Computed values

When Cd2 K1 O3 Rb1 (space group R3̄m) (at a pressure of 1 GPa) is calculated with DFT-r2SCAN, the average volume per atom is 25 Å³ per atom.
We ran DFT-PBE on cubic perovskite cesium calcium bromide and found that its average volume per atom is 38 Å³ per atom.
When Cd1 Mg2 O4 Zn1 (space group P4/mmm) (at a pressure of 3 GPa) is calculated with PET-MAD-S 1.6 (machine-learned potential), the average volume per atom is 10 Å³ per atom.
When O5 Pb2 Sn1 Zn1 (space group P3m1) is calculated with rev-vdW-DF2, the average volume per atom is 16 Å³ per atom.
We ran PET-OMat-S (machine-learned potential) on Cr1 Hf4 N6 Nb1 (space group P3̄m1) and found that its average volume per atom is 11 Å³ per atom.
When Cd1 Hg1 Se1 Te1 (space group R3m) is calculated with DFT (LDA), the average volume per atom is 31 Å³ per atom.
We ran DFT-PBE on As1 In3 Sb2 (space group P3m1) and found that its average volume per atom is 34 Å³ per atom.
We ran PET-MAD-S 1.6 (machine-learned potential) on Co3 Pd1 Si4 (space group R3) (at a pressure of 4 GPa) and found that its average volume per atom is 11 Å³ per atom.
When Co3Ni2Si10 (space group C2/m) (-1% uniaxial strain along [001]) is calculated with DFT-r2SCAN, the average volume per atom is 13 Å³ per atom.
When Hf1 Mo1 N2 (space group P6̄m2) is calculated with PET-MAD-S 1.6 (machine-learned potential), the average volume per atom is 11 Å³ per atom.
We ran DFT-PBEsol on Co3 Ge1 S2 Sn1 (space group R3̄m) (spins antiparallel between neighbouring (0001) planes) and found that its average volume per atom is 14 Å³ per atom.
When Ge1 Ni1 Pt1 (space group I4̄m2) ((001) biaxial strain, ε = -0.75%) is calculated with DFT-PBE, the average volume per atom is 15 Å³ per atom.